Calculations on KTh₂Nb₃O₁₂ [Cmc2₁] (window: 120 400) with r²SCAN yield an absolute Raman efficiency of the dominant line in the 120–400 cm⁻¹ window of 110.7 10⁻⁹ per cm and steradian, a differential Raman cross-section per unit volume summed over all non-LO lines between 120 and 400 cm⁻¹ of 1656.2 10⁻⁹ per cm and steradian, a fraction of the full spectrum's integrated Raman intensity due to the strongest line from 120 to 400 cm⁻¹ of 4 % and a frequency of the highest optical mode at q = 0 neglecting LO–TO splitting of 872 cm-1.